formula; space group; method; result
Cr3Si11O16Se9; P-3m1, no. 164; r2SCAN+rVV10; magnetic moment 0.00 μ_B/atom
Ga5AgTe8; P-42m, no. 111; HSE06 hybrid DFT; theoretical E_g 1.02 eV